CH3C(CH2)(CH3)N* on W(110) by rev-vdW-DF2 → nearest-neighbour C_ads–W_surf distance 2.31 angstrom, nearest-neighbour H_ads–W_surf distance 2.08 angstrom, nearest-neighbour N_ads–W_surf distance 2.04 angstrom, C–H bond length in the adsorbate 1.15 angstrom, max. C-C bond length (adsorbate) 1.56 angstrom, C–N bond length in the adsorbate 1.50 angstrom